Computed values

Sc5Ag4Zn [P4/mmm, No. 123], (110) face, film thickness 4.8 Å / PET-OMAD-S (machine-learned potential) / specific surface energy: 1.19 J m-2
Al2PAs [I-42d, No. 122], (110) face, film thickness 3.9 Å / r2SCAN+D3(BJ)-ATM (remark: doubtful: it includes the strain energy of another functional's geometry) / specific surface energy: 0.85 J m-2
UCoAl [P-62m], (10-10) surface, 22.3 Å film / DFT (PBEsol) / specific surface energy: 2.06 J m-2
Pb2CdSn2S5 [R-3m, No. 166], (11-20) face, film thickness 4.1 Å / SevenNet-l3i5 (machine-learned potential) / specific surface energy: 0.09 J m-2